DFT results

| crystal | space group | functional | volume [Å³/atom] |
|---|---|---|---|
| SnSi2Ge2 | Cm, monoclinic | GFN1-xTB (tight binding) | 24.6 |
| SnAlV2Ta2 | C2/m, monoclinic | HSE06 | 16.2 |